Computed values

crystal; space group; functional; B0 [GPa]
BaPdN; P42/mmc, tetragonal; PBEsol; 90